With r²SCAN, we obtain for an O atom (bonded to 2 In and 2 Ga; 2.79 Å from the defect) at an O vacancy holding one H (charge -1; as H on metal; the missing O was bonded to 1 In, 1 Ga and 1 Zn; nearest metals Ga at 1.8 Å, Zn at 2.1 Å, In at 2.6 Å, Zn at 2.7 Å and Zn at 3.3 Å) in InGaZnO$_4$ with an amorphous structure (remark: not checked against measurements; a learned potential made the glass; it may ionize in a larger cell; metals trap two of the electrons, and in HSE06 such forms are almost never as stable as charge +1; includes a lasting rearrangement of the glass; without the cell's charged background, about 0.2 eV higher per unit of positive charge; with the core hole its sign may differ) an initial-state O 1s binding energy relative to the average for oxygen in the defect-free film of -0.09 eV and an initial-state O 1s core-level binding energy shift relative to the same atom in the defect-free structure of 0.01 eV. With r²SCAN, we obtain for an O atom (neighbours Ga at 1.94 Å (which has 4 O), In at 2.07 Å (5 O), In at 2.24 Å (5 O), In at 2.39 Å (6 O); 2.27 Å from the defect) at an O vacancy holding one H (charge +1; as H on metal; the missing O was bonded to 2 In and 1 Ga; nearest metals Ga at 1.6 Å, In at 2.2 Å, In at 2.6 Å, In at 3.2 Å and In at 3.6 Å) in amorphous In-Ga-Zn oxide (In:Ga:Zn = 3:1:1) (remark: not checked against measurements; a learned potential made the glass; without the cell's charged background, about 0.2 eV higher per unit of positive charge; with the core hole its sign may differ) an initial-state O 1s binding energy relative to the average for oxygen in the defect-free film of 0.97 eV and an initial-state O 1s core-level binding energy shift relative to the same atom in the defect-free structure of 0.54 eV. With r²SCAN, we obtain for an O atom (bonded to 1 In and 2 Zn; 3.84 Å from the defect) at interstitial H (charge -1; as a hydroxyl; nearest metals Zn at 2.4 Å, Zn at 2.5 Å, Ga at 2.5 Å, Zn at 2.8 Å and In at 3.1 Å) in amorphous In-Ga-Zn oxide (In:Ga:Zn = 1:3:2) (remark: not checked against measurements; a learned potential made the glass; metals trap two of the electrons, and in HSE06 such forms are almost never as stable as charge +1; includes a lasting rearrangement of the glass; without the cell's charged background, about 0.2 eV higher per unit of positive charge; with the core hole its sign may differ) an initial-state O 1s binding energy relative to the average for oxygen in the defect-free film of -0.45 eV and an initial-state O 1s core-level binding energy shift relative to the same atom in the defect-free structure of -0.08 eV. With r²SCAN, we obtain for an O atom (bonded to 3 Ga; 2.83 Å from the defect) at an O vacancy holding one H (charge -1; as H on metal; the missing O was bonded to 3 Ga; nearest metals Ga at 1.8 Å, Ga at 1.9 Å, Ga at 2.2 Å, Ga at 3.3 Å and Ga at 3.9 Å) in amorphous In-Ga-O with In:Ga = 1:5 (remark: not checked against measurements; a learned potential made the glass; metals trap two of the electrons, and in HSE06 such forms are almost never as stable as charge +1; without the cell's charged background, about 0.2 eV higher per unit of positive charge; with the core hole its sign may differ) an initial-state O 1s binding energy relative to the average for oxygen in the defect-free film of -0.65 eV and an initial-state O 1s core-level binding energy shift relative to the same atom in the defect-free structure of -0.34 eV. Calculations on an O atom (bonded to 1 In, 1 Ga and 1 Zn; 3.25 Å from the defect) at an O vacancy (charge +2; the missing O was bonded to 1 In, 1 Ga and 1 Zn; nearest metals Ga at 2.1 Å, Zn at 2.1 Å, In at 2.3 Å, In at 3.7 Å and In at 3.8 Å) in amorphous multicomponent oxide with In, Ga and Zn cations in a mole ratio of 2:1:1 with r²SCAN (remark: not checked against measurements; a learned potential made the glass; without the cell's charged background, about 0.2 eV higher per unit of positive charge; with the core hole its sign may differ) yield an initial-state O 1s binding energy relative to the average for oxygen in the defect-free film of 0.05 eV and an initial-state O 1s core-level binding energy shift relative to the same atom in the defect-free structure of 0.12 eV. Calculations on an O atom (bonded to 3 In and 1 Zn; 2.74 Å from the defect) at an O vacancy holding one H (charge -1; as H on metal; the missing O was bonded to 1 In and 3 Zn; nearest metals Zn at 1.6 Å, Zn at 1.8 Å, In at 2.0 Å, Zn at 2.1 Å and Zn at 3.5 Å) in amorphous multicomponent oxide with In, Ga and Zn cations in a mole ratio of 1:1:4 with r²SCAN (remark: not checked against measurements; a learned potential made the glass; it may ionize in a larger cell; metals trap two of the electrons, and in HSE06 such forms are almost never as stable as charge +1; without the cell's charged background, about 0.2 eV higher per unit of positive charge; with the core hole its sign may differ) yield an initial-state O 1s binding energy relative to the average for oxygen in the defect-free film of 0.03 eV and an initial-state O 1s core-level binding energy shift relative to the same atom in the defect-free structure of 0.01 eV. With r²SCAN, we obtain for an O atom (bonded to 1 In and 3 Zn; 3.03 Å from the defect) at an O vacancy (charge +2; the missing O was bonded to 1 In and 3 Zn; nearest metals Zn at 2.0 Å, Zn at 2.2 Å, In at 2.4 Å, Zn at 2.7 Å and Zn at 3.3 Å) in amorphous In-Zn-O with In:Zn = 1:2 (remark: not checked against measurements; a learned potential made the glass; includes a lasting rearrangement of the glass; without the cell's charged background, about 0.2 eV higher per unit of positive charge; with the core hole its sign may differ) an initial-state O 1s binding energy relative to the average for oxygen in the defect-free film of 0.05 eV and an initial-state O 1s core-level binding energy shift relative to the same atom in the defect-free structure of 0.00 eV. Calculations on an O atom (bonded to 2 In and 2 Zn; to 2 In and 3 Zn without the defect; 3.43 Å from the defect) at interstitial H (charge +1; as a hydroxyl; nearest metals Zn at 2.4 Å, Zn at 2.6 Å, In at 2.6 Å, In at 2.8 Å and In at 3.0 Å) in amorphous In-Zn-O with In:Zn = 1:1 with r²SCAN (remark: not checked against measurements; a learned potential made the glass; without the cell's charged background, about 0.2 eV higher per unit of positive charge; with the core hole its sign may differ) yield an initial-state O 1s binding energy relative to the average for oxygen in the defect-free film of 0.11 eV and an initial-state O 1s core-level binding energy shift relative to the same atom in the defect-free structure of 0.01 eV.